DFT results

According to r2SCAN ΔSCF on r2SCAN+rVV10 geometries, a C atom (in C5H7CuO2; bonded to H and 2 C, and to Ru of the surface) of the adsorbed product of the step Cu(acac)2 → Cu(acac)* + acac* on pristine Ru(0001) (coverage 0.99 per nm²) (remark: not checked against measurements; the product may have lower forms) has a ΔBE(C 1s) vs. C bonded to 4 H in gas-phase CH4, after adding the work function Φ of the adsorbate-free surface of -1.71 eV, an initial-state C 1s binding energy shift (vs. C bound to 4 H in gaseous CH4, work function of the adsorbate-free surface added) of 2.24 eV and a screening contribution to the C 1s binding energy shift with respect to C bound to 4 H in gaseous CH4, with the work function of the adsorbate-free surface added of -3.95 eV.
At the PBEsol ΔSCF on r2SCAN+rVV10 geometries level, a C atom (in C5HF6O2; bonded to H and 2 C) of reacted hexafluoroacetylacetone (enol) (split into C5HF6O2 (on Hf) and H (on O)) on clean (-111)-oriented monoclinic HfO2 surface (coverage 0.76 per nm²) (remark: not checked against measurements; other products may be lower) shows a C 1s BE shift from C bonded to H and 2 C in Hhfac vapor of -1.47 eV.
According to r2SCAN ΔSCF, the Cl_i-C_Si complex in diamond cubic Si (charge +1, atom: C with 4 Si at 1.93 to 2.03 Å, part of the defect) (remark: such values missed their lab check; one k-point can split like atoms by about 0.3 eV) has a C 1s core-level binding energy shift relative to substitutional C on the Si site in charge state 0 of 0.28 eV, an initial-state C 1s binding-energy shift with respect to the C_Si defect with charge 0 of 0.23 eV and a final-state relaxation contribution to the C 1s BE shift (reference: C on the Si sublattice at charge 0) of 0.05 eV.
According to PBEsol ΔSCF on r2SCAN+rVV10 geometries, a C atom (bonded to 2 H and 2 C; one of 2 alike) of intact adsorbed (benzene)(1,3-cyclohexadiene)ruthenium on clean RuAl(110) surface (coverage 1.00 per nm²) (remark: not checked against measurements; partly dissociated, with a bond stretched by over 18%; at best metastable, as a reacted form is lower; the hole is probably overscreened in this small cell; a charge-transfer final state, so the main line may lie higher) has a core-level C 1s binding-energy shift (relative to C bonded to 2 H and 2 C in gaseous Ru(C6H6)(chd), after adding the adsorbate-free surface's work function) of 0.46 eV.
According to HSE06 ΔSCF on r2SCAN+rVV10 geometries, a C atom (bonded to H and 2 C, and to Al of the surface) of intact adsorbed benzene on bare α-Al2O3(0001) (coverage 0.73 per nm²) (remark: not checked against measurements) has a core-level C 1s binding-energy shift (relative to C bonded to H and 2 C in gaseous C6H6) of 0.26 eV.
At the PBEsol ΔSCF on r2SCAN+rVV10 geometries level, a C atom (in C6H15InN; bonded to 2 H and 2 C) of reacted (3-dimethylaminopropyl)dimethylindium (split into C6H15InN (on Cu) and CH3 (on Cu)) on pristine Cu(111) (coverage 1.14 per nm²) (remark: not checked against measurements; other products may be lower) shows a core-level C 1s binding-energy shift (relative to C bonded to 2 H and 2 C in gaseous InMe2(dmp), after adding the adsorbate-free surface's work function) of -0.85 eV.
At the RPBE ΔSCF on r2SCAN+rVV10 geometries level, a C atom (bonded to 3 H and N; C-N 1.36 Å; one of 2 alike) of intact adsorbed HfCp(NMe2)3 on 0.25 ML O(fcc)/Ir(111)-(2×2) (coverage 0.98 per nm²) (remark: not checked against measurements) shows a C 1s core-level shift relative to C bonded to 3 H and N in gas-phase HfCp(NMe2)3, with the work function of the adsorbate-free surface added of -0.68 eV.
According to r2SCAN ΔSCF on r2SCAN+rVV10 geometries, a C atom (bonded to 3 H and Al; one of 2 alike) of intact adsorbed AlMe2F on SiO2(101) (α-cristobalite, single SiOH: 4.9 nm⁻²) (coverage 0.61 per nm²) (remark: not checked against measurements) has a core-level C 1s binding-energy shift (relative to C bonded to 3 H and Al in gaseous AlMe2F) of -1.15 eV, an initial-state part of the C 1s shift (relative to C bonded to 3 H and Al in gaseous AlMe2F) of -0.44 eV and a final-state (screening) part of the C 1s shift (relative to C bonded to 3 H and Al in gaseous AlMe2F) of -0.71 eV.